DFT results

## gaseous WF, name: tungsten monofluoride
binary-encounter-Bethe (BEB) theory on Hartree-Fock orbitals with an ωB97M-V threshold results
remark: not checked against measurements; its ionization threshold is unsure; Hartree-Fock's electronic state may differ from DFT's
total ionization cross section at an incident electron energy of 70 eV: 6.64 Å²
total ionization cross section at an incident electron energy of 100 eV: 6.48 Å²
total ionization cross section at an incident electron energy of 200 eV: 5.28 Å²
total ionization cross section at an incident electron energy of 500 eV: 3.21 Å²
total ionization cross section at an incident electron energy of 1000 eV: 1.98 Å²

## interstitial H in amorphous In-Zn-O with an In/Zn atomic ratio of 2/1, N = 168 atoms, sample 2, E_F − E_CBM = 0, with respect to ½H2
DD-PBE0 results
remark: a learned potential made the glass; not checked against measurements; includes a lasting rearrangement of the glass
lowest formation energy over all sites for a hydroxyl next to two trapped electrons at charge -1: -0.18 eV

## 4H-SiC, C monovacancy, C site with quasi-cubic stacking, spin magnetic moments of 1 μB in the +1 charge state and 0 μB in the 0 charge state, with the 0 state in a metastable atomic configuration
DD-r2SCAN results
remark: a lower electronic state was found; such values missed their lab check
structural relaxation energy of the q = +1 state from the atomic positions of the q = 0 state: 0.74 eV
Huang–Rhys factor in charge state +1, starting from the geometry of charge state 0: 17
effective mode energy in charge state +1, one-dimensional +1/0 configuration coordinate: 40 meV
structural relaxation energy of the q = 0 state from the atomic positions of the q = +1 state: 0.68 eV
Huang–Rhys factor in charge state 0, starting from the geometry of charge state +1: 15
effective mode energy in charge state 0, one-dimensional +1/0 configuration coordinate: 41 meV

## the gas-phase dissociation W(CO)4(N2) → W(CO)4 + N2
r2SCAN-D4//ωB97X-D3(BJ) results
remark: not checked against measurements
bond dissociation energy D_0: 1.18 eV

## SiH2Br2 adsorbate on Mo(110)
detailed balance with unit sticking on r2SCAN+rVV10//rev-vdW-DF2 results
remark: the same calculation in rev-vdW-DF2 missed its lab check on binding energies; some starts fell apart, so it may be short-lived
log₁₀ of the desorption rate coefficient in s⁻¹ at 200 °C: -15.3
log₁₀ of the desorption rate coefficient in s⁻¹ at 300 °C: -9.8
log₁₀ of the desorption rate coefficient in s⁻¹ at 400 °C: -5.9

## diamond cubic Si, S substitutional, defect charge +2, concentration 1e20 cm⁻³, carrier-phonon scattering not included
HSE06 (partly with r2SCAN force constants) + T-matrix and Boltzmann transport results
remark: the same calculation in r2SCAN missed its lab check on dopants that give free carriers; from a small supercell, whose images affect the defect strongly
κ_L (300 K, defect mass perturbation only): 172 W m⁻¹ K⁻¹
κ_L (300 K, defect IFC perturbation only): 134 W m⁻¹ K⁻¹

## Mg at the Σ3 (111)[1-10] symmetric tilt grain boundary in fcc Al, one solute atom per 0.83 nm²
RPBE results
remark: the same calculation in r2SCAN missed its lab check
solute binding energy at the most stable site relative to a substitutional site in bulk Al, negative if bound: -0.03 eV

## pristine Ru(0001), reaction HfCl4 → HfCl3* + Cl* at a full inhibitor layer of benzotriazole (bound by benzotriazole → C6H5N3*; 1.9 per nm²), 1.57 nm² surface unit cell, gas-phase pressure of 10 Pa
transition-state theory on rev-vdW-DF2//r2SCAN+rVV10 results
remark: not checked against measurements; the product can fall back, so it assumes a further step that takes 1 s; with estimated vibrations
common logarithm of the net per-site reaction rate in s⁻¹ at 150 °C, competition from other reactions ignored: -1.5
common logarithm of the net per-site reaction rate in s⁻¹ at 250 °C, competition from other reactions ignored: -1.1
common logarithm of the net per-site reaction rate in s⁻¹ at 350 °C, competition from other reactions ignored: -0.8

## LaOs2 (space group P63/mmc), r2SCAN structure
r2SCAN + SOC results
(ρ₀λ)_a, constant mean free path: 14.7 ×10⁻¹⁶ Ω m²
(ρ₀λ)_c, constant mean free path: 14.2 ×10⁻¹⁶ Ω m²
resistivity-mean free path product ρλ in the constant-λ approximation (from the orientationally averaged conductivity): 14.5 ×10⁻¹⁶ Ω m²

## a free-standing (101) film of 6 cation layers cut from tetragonal (P42/nmc) HfO2, indexed on a 3.6 × 3.6 × 5.2 Å cell, bare
one-shot HSE06 on r2SCAN+rVV10 orbitals and geometries results
remark: not checked against measurements; the k-mesh can miss a band edge
mean IE of the two faces: 7.91 eV
mean electron affinity of the two faces: 1.93 eV
calculated bandgap (counting any surface states): 5.97 eV

## the gas-phase ion-pair formation e⁻ + PH2(NHtBu) → PH(NHtBu)⁺ + H⁻ + e⁻
CCSD(T)//ωB97X-D3(BJ) results
remark: not checked against measurements
0 K thermochemical threshold energy: 9.06 eV

## underdense amorphous InGaZnO4 of density 5.53 g/cm³, O atom (neighbours Ga at 1.81 Å (which has 5 O), Zn at 1.92 Å (4 O), Zn at 1.93 Å (4 O); 3.36 Å from the defect) at an O vacancy (charge 0; the missing O was bonded to 2 In and 1 Ga; nearest metals Ga at 1.2 Å, In at 1.8 Å, In at 2.6 Å, Ga at 3.3 Å and Zn at 3.6 Å)
r2SCAN ΔSCF results
remark: not checked against measurements; a learned potential made the glass
ΔE_B(O 1s) with respect to the pristine-film O average: -1.12 eV

## the gas-phase reaction Bi(OMe)3 + H2O → Bi(OH)(OMe)2 + MeOH
transition-state theory on ωB97M(2)//PBE0-D3(BJ) results
remark: not checked against measurements; the barrier from the reactants' complex may be much higher
log10 of the pseudo-first-order rate constant in s⁻¹ at 100 Pa of co-reactant and 200 °C: 0.1
log10 of the pseudo-first-order rate constant in s⁻¹ at 100 Pa of co-reactant and 300 °C: 0.5
log10 of the pseudo-first-order rate constant in s⁻¹ at 100 Pa of co-reactant and 400 °C: 0.7

## the aqueous cleavage of the Si-Si bond of Si(SiH3)F2-SiH3 (a cluster model of silicon) by HF with acetic acid, 3 further explicit waters, etchant at 1 mol/L, its parts already together, associative path
PBE0-D3(BJ)/SMD//B3LYP-D4 results
remark: this method missed its lab check; no saddle was found, so a constrained structure stands in for it
G_rel of the second TS (Si–Si bond rupture, 25 °C, zero at the isolated reactants): 79.5 kJ mol⁻¹

## interstitial H in amorphous In-Ga-Zn oxide (In:Ga:Zn = 3:1:2), 168-atom sample no. 2
HSE06 + transition-state theory with r2SCAN prefactors results
remark: a learned potential made the glass; the activation energy is too high, to judge by measurements; the highest saddle's energy is only estimated
diffusion activation energy of the defect (charge state +1, 100–400 °C): 1.55 eV
log10 of the diffusion pre-exponential factor D_0 in cm²/s, charge state +1, 100 to 400 °C: -1.1

## Nb (space group Im-3m), free-standing 1.97 nm diameter [111] nanowire, 48 atoms per repeat, 300 K, current along the wire
PBEsol on rescaled r2SCAN geometries results
remark: not checked against measurements; the k-mesh may miscount a channel
ballistic Landauer conductance: 32.7 G₀
area-normalized ballistic conductance: 0.848 ×10¹⁵ S/m²
per-area ballistic conductance ratio (G/A)/(G/A)_bulk: 0.442
σ/σ_bulk (same constant τ): 0.250

## vacant O site in amorphous In–Ga–Zn oxide (In:Ga:Zn = 4:1:1), independent structural model 4 with 174 atoms
hybrid DFT (HSE06) results
remark: a learned potential made the glass; not checked against measurements; the RPA puts such levels lower in energy; corrected for the glass's own relaxation
E_c − E(+2/0), lowest-energy site for each charge state: -0.77 eV

## cubic diamond (C), Al substitutional, charge +1, spin 1, about C3v symmetry, nucleus: C with 4 C at 1.49 to 1.56 Å, 1.49 Å from the atom with the most spin, mean of 3 alike
hybrid DFT (HSE06) results
remark: probably depends on the cell's size
¹³C hyperfine tensor eigenvalue with the smallest absolute value: -2.12 MHz
¹³C hyperfine tensor eigenvalue with the second-largest absolute value: -5.97 MHz
¹³C hyperfine principal value A_zz (largest in magnitude): -6.14 MHz
core polarisation term of the ¹³C isotropic HFCC: -0.86 MHz

## otherwise hydrogen-covered germanium (110) face, band of the bend of GeH bonded to two Ge (the lower in wavenumber of 2 such; one mode per cell) at the reacting site after the step GeH3* → GeH* + H2(g) (at two bonded surface atoms (Ge-GeH3 and Ge-H)), 1.4 nm² surface cell
DFT (PBEsol) results
remark: the product may have lower forms
harmonic normal-mode frequency: 424 cm-1

## clean (100)-oriented TiN surface, reaction MoOCl4 → MoOCl3* + Cl* at a full inhibitor layer of ethanol (bound by EtOH → C2H5O* + ½ H2; 6.7 per nm²), surface cell area 1.78 nm²
rev-vdW-DF2//r2SCAN+rVV10 results
remark: not checked against measurements
E_TS − E(separated reactants): -0.50 eV
change in transition-state energy on inhibition, inhibited minus uninhibited, most favourable site on each surface: 3.97 eV

## wurtzite GaN (space group No. 186), Li dopant on a Ga site adjacent to interstitial F, lowest-energy structure taken separately for each charge
DFT (r2SCAN) results
remark: not checked against measurements
(−/2−) CTL above the VBM: 1.37 eV
pressure coefficient of ε(-1/-2) − E_V: 8 meV/GPa
∂(E_CBM − ε(-1/-2))/∂P: 27 meV/GPa

## reaction 2 Ni(iPr-dad)2(g) + SiCl4(g) → Ni2Si(s) + 4 CH3CN(g) + 10 C2H4(g) + 4 HCN(g) + 2 H2(g) + 4 HCl(g), iPr-dad: 1,4-diisopropyl-1,4-diazabutadiene
r2SCAN+rVV10//rev-vdW-DF2 results
remark: this method missed its lab check, putting depositions too far uphill
reaction energy (electronic): 21.61 eV
free energy change of the reaction at 200 °C, 1 bar of each gas: 2.95 eV
free energy change of the reaction at 300 °C, 1 bar of each gas: -0.45 eV
free energy change of the reaction at 400 °C, 1 bar of each gas: -3.83 eV

## α-quartz SiO2 (space group No. 154), interstitial Na, total spin moment of 0 μB in the +1 charge state and 1 μB in the 0 charge state
HISS results
remark: one charge is never the lowest (negative U); one vibration describes it poorly; such values missed their lab check
Huang–Rhys factor in charge state +1, starting from the geometry of charge state 0: 130
effective mode energy in charge state +1, one-dimensional +1/0 configuration coordinate: 25 meV
effective mode energy in charge state 0, one-dimensional +1/0 configuration coordinate: 29 meV
FWHM at 0 K of the luminescence from hole capture by a centre of charge 0: 0.73 eV

## I-doped ZnO (P63mc, 2.78% of O sites substituted, 1.2×10²¹ cm⁻³), neutral dopants arranged periodically, cell fixed to the undoped r2SCAN cell
DFT (r2SCAN) results
remark: not checked against measurements
SOC-induced change in E_F − E_CBM (undoped host, rigid-band approximation, same electron concentration): 0.001 eV

## dissociation of gas-phase PtOBr⁺ into PtO⁺ and Br
ωB97M-V//ωB97X-D3(BJ) results
remark: not checked against measurements
energy of dissociation at 0 K: 2.17 eV

## an isolated pair of neutral B and Cd atoms, lowest electronic state found, relative to the separate atoms
scalar-relativistic r2SCAN results
remark: not checked against measurements
V(r = 0.125 Å): 10927.7 eV
V(r = 0.15 Å): 7948.2 eV
V(r = 0.2 Å): 4703.9 eV
V(r = 0.25 Å): 2976.2 eV
V(r = 0.3 Å): 1955.9 eV
V(r = 0.35 Å): 1335.7 eV

## 2-atom W cluster on β-Si3N4(10-10) with 4.5 NH2 and 4.5 NH per nm², before reaction with the surface
HSE06+D3(BJ)//r2SCAN+rVV10 results
remark: the same calculation in r2SCAN+rVV10 missed its lab check; may include a change of the surface itself
energy of the heaped or upright form less the flat-lying form: -0.30 eV

## reaction tmm* → CH2C(CH)CH2* + H* on Mo/N-terminated β-Mo2N(001), tmm: trimethylenemethane
RPBE//rev-vdW-DF2 results
remark: the program warned about an electronic state
E_a from the adsorbed reactant: 0.67 eV

## amorphous In-Ga mixed oxide with a molar In-to-Ga ratio of 1:2, Ga atom (bonded to 4 O; 3.56 Å from the defect) at interstitial H (charge +1; as a hydroxyl; nearest metals Ga at 2.5 Å, Ga at 2.5 Å, Ga at 2.7 Å, Ga at 3.3 Å and Ga at 3.5 Å)
LAK on r2SCAN geometries results
remark: such values missed their lab check; a learned potential made the glass
⁷¹Ga QCC (C_Q): -11.4 MHz

## reaction TaO(OH)(g) → TaO(g) + OH(g)
r2SCAN-D4//ωB97X-D3(BJ) results
remark: not checked against measurements
bond dissociation energy D_0: 5.14 eV

## tetragonal MoSi2 (space group No. 139), random distribution of molybdenum vacancies, defect-to-lattice-site ratio 12.2:100, corresponding to 37% of the molybdenum positions
DFT (PBEsol) results
remark: many defects may have changed form on relaxing
r.m.s. atomic displacement √⟨u²⟩ relative to the lattice sites: 0.29 Å
largest principal strain against the perfect crystal at equal volume (in any cell, uncertain by up to 2 points): 2.9 %

## aqueous [CdF(OH)(H2O)3], distorted trigonal bipyramidal, singlet
ωB97M-V/SMD//B3LYP-D4 with no outer waters results
remark: a structure keeps a stray imaginary mode
Cd–F Wiberg bond index: 0.18
Wiberg bond order of the Cd–hydroxide bond: 0.27
smallest Cd–O(water) Wiberg bond index (WBI): 0.07
largest Cd–water Wiberg bond order: 0.08